Calculated properties

formula	symmetry	case	functional	WF [eV]
HfNb₂Mo	F4̄3m, no. 216	(210) surface	r2SCAN	3.9
FeCo₃Ge	Cmcm, no. 63	(001) surface	r2SCAN	4.7
La₄AuIn₁₂	Im3̄m, no. 229	(111) surface	r2SCAN	3.9
FeSiB	Cmcm	(151) surface	r2SCAN	4.7
CsCl-type ZrZn	-	(110) surface	r2SCAN	4.1
La₃SiTe₂	Fddd, no. 70	(102) surface	r2SCAN+rVV10	3.0
Sc4SiS2	Cmcm	(130) surface	r2SCAN	3.4
Ca2Cu6As5	I4/mmm	(107) surface	r2SCAN	4.3